DFT results

The band of the antisymmetric Mo-O stretch of O bonded to Mo (mixed with the bend of OH bonded to Ge; one mode per cell) at the reacting site after the step O-H* + MoO2Cl2 → O-MoO2Cl* + HCl on Ge(100)-(2×1), with one OH and one H on each dimer, and every OH on the same side of the row (1.3 nm² cell) was studied in rev-vdW-DF2 (remark: the product may have lower forms), where its average bond length for the stretching mode equals 1.714 angstrom. Within a mean-field microkinetic model on r2SCAN+rVV10//rev-vdW-DF2 (worse than guessing on published processes), thermal ALD of Rh on Rh(211) from Rh(C2H4)2Cp, then N2H4 (doses: 10 Pa for 2 s then 100 Pa for 10 s, with 5 s purges) (remark: this model missed its lab check; every site acts as a step edge in the model; the precursor already loosens a ligand as it lands; the model has no sink for the precursor's carbon, so any that stays limits growth; the slab's lower magnetic state isn't used; self-limited growth, with solid C favoured) is found to have a net GPC (Rh, 300 °C) of 0.85 atoms/nm². An ordered monolayer of the thiol C18H38S (R-SH → RS* + ½ H2, R = octadecyl) on (110) face of bare molybdenum was studied in BEEF-vdW on rev-vdW-DF2 geometries (remark: this kind of calculation missed its lab check), where its energetically most favorable coverage on a per-molecule basis (out of 3.58, 4.09 and 4.77) equals 3.58 molecules/nm². An O atom (bonded to 1 In and 3 Zn; 3.23 Å from the defect) at an O vacancy (charge 0; the missing O was bonded to 3 In and 1 Zn; nearest metals Zn at 1.6 Å, In at 1.9 Å, In at 2.5 Å, In at 2.9 Å and In at 3.1 Å) in amorphous In-Ga-Zn-O (In:Ga:Zn = 3:1:2) was studied in LAK on r2SCAN geometries (remark: such values missed their lab check; a learned potential made the glass; it may ionize in a larger cell), where its electric quadrupole coupling constant C_Q of the O-17 nucleus equals 1.88 MHz. Within PBEsol + Boltzmann transport with a constant mean free path, CaPbPd (space group Pnma, #62) (at the r2SCAN equilibrium geometry, lattice constants ordered b < a < c) (remark: the same calculation in r2SCAN missed its lab check) is found to have a low-field ordinary Hall constant at 295 K for a field applied along the a direction (positive if hole-like) of 0.208 ×10⁻¹⁰ m³/C, a weak-field ordinary Hall coefficient at 295 K with the magnetic field along the b axis of -2.43 ×10⁻¹⁰ m³/C, an ordinary Hall coefficient R0 in the low-field limit (T = 295 K, H ∥ c, negative for electrons) of -3.24 ×10⁻¹⁰ m³/C and a directionally averaged low-field Hall coefficient R0 at T = 295 K of -1.82 ×10⁻¹⁰ m³/C. OSiO adsorbed on Al/Co-terminated CoAl(110) was studied in r2SCAN+rVV10//rev-vdW-DF2 (remark: the same calculation in rev-vdW-DF2 missed its lab check; the slab's lower magnetic state isn't used), where its reaction energy to form it from the gases H2O, SiH4 and H2 equals -2.32 eV. Within r2SCAN molecular dynamics, a recoiling Mg atom in MgO (space group Fm-3m) (bonded to 6 O, 184-atom cell at 0 K, kicked along [-1 -0.15 0.14], 12° from pointing at a bonded neighbour, on a line that passes 0.4 Å from the O atom 2.0 Å ahead, one trajectory after a recoil of 81 eV) is found to have a PKA displacement at t = 3.11 fs of 0.78 angstrom, a PKA displacement at t = 4.47 fs of 1.09 angstrom, a PKA displacement at t = 7.07 fs of 1.49 angstrom, a PKA displacement at t = 10.05 fs of 1.77 angstrom, a PKA displacement at t = 15.16 fs of 2.20 angstrom and a PKA displacement at t = 22.86 fs of 2.67 angstrom. Within rev-vdW-DF2, CF4 on the (110) surface of tungsten is found to have a longest F-C bond length in the adsorbate of 1.34 angstrom. Within HSE06 at r2SCAN's lattice, a F–H defect pair (F_O–H_i) in alpha-Al2O3 (space group R-3c, #167) (charge -2, C1 symmetry, local vibrational mode: the highest of 3, an asymmetric Al-H-Al stretch) (remark: rough, as the stretch pulls hard on its neighbours) is found to have a harmonic mode frequency ω (80-site supercell, Brillouin zone sampled at one point) of 2493 cm-1. Within ωB97M-V//r2SCAN+rVV10, the reaction Hf* + 4 F* + 2 H(Me2amd)(g) → Hf vacancy + HfF2(Me2amd)2(g) + 2 HF(g) (Me2amd = N,N'-dimethylacetamidinate) at a top Hf atom (originally bonded to already come out onto the surface, 6.3 Å from its site, and has 6 F) on fluorinated (-111)-oriented slab of monoclinic HfO2 with 18.3 × 10¹⁴ fluorine atoms per cm² (after surface restructuring, in a cell of 1.31 nm²) (remark: r2SCAN+rVV10 missed its lab check on which materials etch; the surface has many rebuilt forms, and lower ones may exist; the surface is metastable, as it has a lower form) is found to have an overall ΔE per removed atom of 3.47 eV. Within PBEsol on r2SCAN+rVV10 geometries, W dopant on the Hf site at the 180° (010) domain wall in orthorhombic Pca2_1 Hf0.5Zr0.5O2 (tetragonal pattern unchanged across the wall, polar layers unshifted, cations ordered in alternating planes ⊥ c, charge q = +2, defect position (0, 0, 0) in nonpolar parent-cell coordinates, wall area 53 Å²/defect, non-crossing wall motion (each O stays in its own cation tetrahedron)) (remark: not checked against measurements; the wall slides freely from some places; uncorrected for its images' field, which can attract the wall) is found to have an easier-direction activation barrier for a domain-wall step across the defect of 0.353 eV, an Ea for the wall step through the defect, harder direction of 0.593 eV, an overall energy barrier for the domain wall to pass the defect, easier direction of 0.688 eV and an overall migration barrier of the domain wall past the defect in the harder direction of 0.688 eV. Within r2SCAN+rVV10, the reaction Si-CH3 + HCl → Si-Cl + CH4 of one molecule with one Si-CH3 bond in Si30C10O55H30 model of organosilicate glass (SiCOH) with a methyl-to-silicon ratio of 1:3 (single typical site prior to adsorption: bond length 1.84 Å, Si to be attacked with 3 O and 1 C neighbors, departing C with 3 H and 1 Si neighbors at 107°, 113° and 114° to the bond) (remark: the glass is a bond-switching model) is found to have a q_Bader(attacked Si) of 3.15 e and a Bader charge q(C) of the leaving atom of -0.79 e. the dissociation of adsorbed N2H4 into adsorbed NH2NH and H on NH-precovered Ir(111) (7.8 NH per nm²) (cell cross-section 1.03 nm^2) was studied in harmonic transition-state theory on RPBE//rev-vdW-DF2 (remark: the layer rearranges into a higher form than its reference, and a lower one may exist), where its common logarithm of the rate constant of the back reaction in s⁻¹ per site, at 300 °C and unit coverages equals 8.4. Within PBEsol on r2SCAN+rVV10 geometries, Sc dopant on the Al sublattice at the (21-30)-plane 180° domain wall in wurtzite AlN (+4% biaxial basal-plane strain, IDB* whose step shifts kinks spaced 2½ cells apart, defect in charge state 0, 83 Å² of boundary per defect) (remark: not checked against measurements) is found to have an easier-direction activation barrier for a domain-wall step across the defect of 0.435 eV, an Ea for the wall step through the defect, harder direction of 0.441 eV, an overall energy barrier for the domain wall to pass the defect, easier direction of 0.735 eV, an overall migration barrier of the domain wall past the defect in the harder direction of 0.767 eV and a domain-wall motion barrier without the defect, for the same wall area of 0.581 eV. double-layer SnSe2 with a 180° interlayer rotation and atomic planes stacked AbC CbA from bottom to top (P⊥ = 4 GPa, sites bottom → top, anions uppercase) was studied in HSE06-D3(BJ) on r2SCAN+rVV10 geometries (remark: not checked against measurements; sensitive to the layer spacing, which this method didn't relax), where its total energy (enthalpy) minus that of the AbC AcB stacking equals 404.86 meV per unit cell. Within ωB97M-V/C-PCM//B3LYP-D4, the H3PO4-promoted aqueous hydrolysis of the Si-Si bond of SiH(SiH3)2-SiH3 (Si cluster model) (3 added explicit waters, c(etchant) = 1 mol/L, along the associative path) (remark: this method missed its lab check; the change with temperature is unreliable) is found to have a log10 of the pseudo-first-order Eyring rate constant per bond in s⁻¹ at 80 °C and 1 mol/L etchant of -14.1 and a log10 of the pseudo-first-order Eyring rate constant per bond in s⁻¹ at 160 °C and 1 mol/L etchant of -11.0.